DFT results

1. Si(100)-(2×1), with one H on each dimer atom, carrying the product of Si-H* + Ru(tmm)(CO)3 → Si-Ru(CO)3(tmm·H)*, reaction Ru(CO)3(tmm·H)* + H2 → RuH(CO)3* + tmm·H2, 1.18 nm² surface unit cell, gas-phase pressure of 10 Pa: transition-state theory on r2SCAN+rVV10 (remark: not checked against measurements; the precursor's own reaction is doubtful) log10 of the net rate per site in s⁻¹, ignoring competing reactions (150 °C) -11.0, log10 of the net rate per site in s⁻¹, ignoring competing reactions (250 °C) -8.2, log10 of the net rate per site in s⁻¹, ignoring competing reactions (350 °C) -6.3, log10 of the net rate per site in s⁻¹, ignoring competing reactions (450 °C) -5.0
2. a-WO3 (4.1 OH nm⁻²), modelling the native oxide of tungsten, bearing the surface product of O-H* + MoOCl4 → O-MoOCl3* + HCl, reaction MoOCl3* + H2 → MoHOCl2* + HCl, 1.46 nm² surface unit cell, gas-phase pressure of 10 Pa: transition-state theory on r2SCAN+rVV10 (remark: not checked against measurements; one patch of a glass that a learned potential made; the precursor's own reaction is doubtful; the reference surface relaxed to a lower form) log10 of the net rate per site in s⁻¹, ignoring competing reactions (150 °C) -12.3, log10 of the net rate per site in s⁻¹, ignoring competing reactions (250 °C) -9.5, log10 of the net rate per site in s⁻¹, ignoring competing reactions (350 °C) -7.6, log10 of the net rate per site in s⁻¹, ignoring competing reactions (450 °C) -6.2
3. bare (100) face of TiN, reaction Mo(MeCp)(CO)2(NO) → O* + C8H7MoNO2* (Mo(MeCp)(CO)2(NO) = dicarbonyl(methylcyclopentadienyl)(nitrosyl)molybdenum) at a full inhibitor layer of acetylacetone (enol) (bound by Hacac → C5H7O2* + ½ H2; 3.4 per nm²), less one molecule per cell,, 1.78 nm² surface unit cell, gas-phase pressure of 10 Pa: transition-state theory on rev-vdW-DF2//r2SCAN+rVV10 (remark: not checked against measurements; from a constrained structure, not a true saddle; the rate leaves out the wait in a deeper state, so may be far too fast; the top may be a constrained point on the way into the layer; with estimated vibrations) log10 of the net rate per site in s⁻¹, ignoring competing reactions (150 °C) -6.6
4. bare W(110), reaction Hf(NEtMe)4 → C12H31HfN4* + H* (by C-H scission; Hf(NEtMe)4 = tetrakis(ethylmethylamido)hafnium) at a full inhibitor layer of aniline (bound by aniline → C6H6N* + ½ H2; 2.7 per nm²), less one molecule per cell,, 1.48 nm² cell, gas at 10 Pa: transition-state theory on optB88-vdW//r2SCAN+rVV10 (remark: not checked against measurements; an unconfirmed saddle; assumes that the H is carried off; with estimated vibrations) log10 of the net rate per site in s⁻¹, ignoring competing reactions (150 °C) 3.1, log10 of the net rate per site in s⁻¹, ignoring competing reactions (250 °C) 1.2, log10 of the net rate per site in s⁻¹, ignoring competing reactions (350 °C) -0.1